compound  method  remark  result
gas-phase reaction Zn(NMe2)2 + H2O → Zn(NMe2)(OH) + HNMe2  PBE0-D3(BJ)  not checked against measurements  reaction enthalpy at 298 K -24.5 kJ/mol; reaction entropy at 298 K and 1 bar 31 J/(mol K)
reaction of ZrF₄ with HCOOH to form Zr(HCOO)F₃ and HF in the gas phase  PBE0-D3(BJ)//ωB97X-D3(BJ)  the same calculation in ωB97M-V missed its lab check on transition metals' reaction enthalpies  reaction enthalpy at 298 K 18.1 kJ/mol
gas-phase protolysis Rh(C2H4)2Cp + N2H4 → Rh(NH2NH)(C2H4)2 + CpH  ωB97M-V//ωB97X-D3(BJ)  this method missed its lab check on transition metals' reaction enthalpies  reaction enthalpy at 298 K 129.5 kJ/mol; Gibbs energy of reaction at 100 °C and 1 bar 126.7 kJ/mol; Gibbs energy of reaction at 200 °C and 1 bar 125.7 kJ/mol; Gibbs energy of reaction at 300 °C and 1 bar 124.6 kJ/mol; Gibbs energy of reaction at 400 °C and 1 bar 123.5 kJ/mol
the gas-phase reaction Sb(tBu)3 → SbH(tBu)2 + Me2C=CH2  r²SCAN-D4//PBE0-D3(BJ)  not checked against measurements  reaction enthalpy at 298 K 64.4 kJ/mol